Computed values

Compound, Symmetry, System, Theory, Remark, Atomic volume [Å³ per atom]
Hf8Al2C3N3, P3m1, -, PET-OMat-S (machine-learned potential), -, 14.2
hafnium cobalt platinum silicide Hf2CoPtSi4, #6, +3% biaxial strain in the (001) plane, MACE-MPA-0 (machine-learned potential), doubtful: it relaxed to a cell whose proportions differ from the given one's by over 8%, 16.1
cadmium mercury sulfide Cd2HgS3, #119, +2% biaxial strain in the (001) plane, LAK, -, 27.2
Ca2NI, R-3m, -, PBEsol, -, 22.0